When Mg2Cd4Se5Te (space group P3m1) is calculated with evGW0@r2SCAN, the calculated lowest direct band-gap energy E_dir is 1.522 eV. We ran vdW-DF-cx on Pt2ZnCu5 (space group I4/mmm) and found that its calculated E_g is 0.0 eV. When Sc3CuGa5 (space group P-62m) is calculated with GGA-PBEsol, the second-order elastic constant C33 is 166.2 GPa, the second-order elastic constant C44 is 87.70 GPa, the Poisson's ratio (Hill) is 0.264, the longitudinal acoustic velocity (polycrystalline average) is 5.283 km/s, the polycrystalline shear wave velocity is 2.993 km/s and the Θ_D (elastic) is 388.1 K. When Ba2CdWO6 (space group I4/m) (at 6 GPa) is calculated with HSE06+BSE, the binding energy E_b of the lowest-energy direct exciton is 0.942 eV, the E_opt (first bright exciton) is 4.159 eV and the index of refraction at 589 nm (excitons included) is 2.235. When ordered Cd0.75Zn0.25S0.25Te0.75 (space group R3m) is calculated with PET-OMat-S+D3(BJ) (machine-learned potential), the second-order elastic constant C44 is 12.30 GPa, the Poisson's ratio (Hill) is 0.352, the longitudinal acoustic velocity (polycrystalline average) is 3.409 km/s, the polycrystalline shear wave velocity is 1.629 km/s and the Θ_D (elastic) is 174.5 K. When CaAl3 (space group Fm-3m) is calculated with GGA-PBEsol, the second-order elastic constant C11 is 47.45 GPa, the second-order elastic constant C12 is 52.63 GPa and the second-order elastic constant C44 is 21.68 GPa. We ran HSE06 on La2InTe (space group P4/mmm) and found that its calculated E_g is 0.0 eV. We ran PBEsol+D3(BJ) on Cu2GaBS4 (space group I-4) and found that its formation energy is -0.6 eV/atom.